First-principles data

4H-SiC (P63mc, No. 186), F–Al defect pair (F_C–Al_Si), 4H polytype, charge +1, spin 1/2, on the hexagonal site of Si and the quasi-cubic site of C, about Cs symmetry, nucleus: Si with 4 C at 1.88 to 1.92 Å, 2.91 Å from the atom with the most spin, mean of 2 alike
functional: r²SCAN on HSE06 geometries
remark: this charge is never the stable one; the isotropic part lacks core polarization
isotropic ²⁹Si hyperfine coupling a: -19.9 MHz
axial ²⁹Si hyperfine coupling b (A∥ = a + 2b): -0.90 MHz